| Formula | Symmetry | Case | Method | Remark | Result | experiment |
|---|---|---|---|---|---|---|
| Mn4O8Sn | C2/m | neutral Vac_O (site 1 of 3), 26-atom cell | r2SCAN0 | not the ground state | computed maximum gap around the Fermi energy 2.791 eV; computed occupied-unoccupied gap 2.791 eV; total spin moment per cell 32 μ_B; maximum spin magnetic moment on a single atom 3.624 μ_B | - |
| AlCoLiTa | F-43m | - | revM11 | doubtful: the step to a band edge, which was taken from another method's bands, may not hold here | computed energy band gap 5.92 eV | - |
| Mn4NbTi | P-3m1 | - | HISS | - | computed energy band gap 0.00 eV | - |
| Cm3CdO4 | R-3m | neutral Cm_Cd, 32-atom cell, from the pure elements | DFT-r2SCAN | doubtful: it includes the strain energy of another functional's geometry | formation energy E_f -3.72 eV | - |
| Cr3SiZr2 | P63/mmc | neutral Vac_Zr, 36-atom cell, from the pure elements | N12 | doubtful: it includes the strain energy of another functional's geometry | formation energy E_f 4.09 eV | - |
| Ca4Sr3 | I4/mmm | (101) surface plane, 9.0 Å film | DFT-r2SCAN | - | surface energy per unit area 0.46 J/m² | - |
| ZnAl2Se4 | P-42m | neutral Al vacancy, 56-atom cell | DFT-HSE06 | - | computed occupied-unoccupied gap 1.448 eV; total spin moment per cell 1 μ_B; maximum spin magnetic moment on a single atom 0.294 μ_B | - |
| Ag3Ti2 | P4/nmm | - | DFT-PBEsol | - | K0 134 GPa | - |
| AgRb5Sb2 | R-3m | neutral Vac_Sb, 32-atom cell | vdW-DF-cx | doubtful | total spin moment per cell 0.011 μ_B; maximum spin magnetic moment on a single atom 0.001 μ_B | - |
| AuCaCuGe2 | I-4m2 | (100) surface plane, 10.6 Å film | DFT (LDA) | - | computed energy band gap 0.00 eV | - |
| Ir3Al4 | R-3m | - | DFT-r2SCAN | - | volume per atom 14.8 A^3/atom | - |
| Cd2InLiTe4 | I-42m | Si_In, 1 in 4 | DD-RSH-CAM | doubtful: the k-mesh, or the interpolation on it, may be too coarse | computed maximum gap around the Fermi energy 1.019 eV; total spin moment per cell 1 μ_B; maximum spin magnetic moment on a single atom 0.144 μ_B | - |
| thallium carbonate | C2/m | - | r2SCAN+rVV10 | - | heat of formation -1.25 eV per atom | formation enthalpy = -699 kJ/mol, or -1.21 eV/atom (monoclinic, 298 K) |
| Sc2Rh4ZnSn | R-3m | - | PET-OMat-S (machine-learned potential) | - | elastic tensor component C44 62.66 GPa; Hill-averaged Poisson ratio 0.300; polycrystalline P-wave velocity 5.234 km/s; transverse elastic wave velocity in the polycrystal 2.795 km/s; Debye characteristic temperature from elastic data 369.2 K | - |
| Mg2N2Zn | I4/mmm | (100) surface plane, 4.7 Å film | DFT (LDA) | - | computed energy band gap 0.00 eV | - |
| Ga4InP2Sb3 | R3m | (11-20) surface plane, 4.2 Å film | DFT (LDA) | - | ionization potential 5.26 eV | - |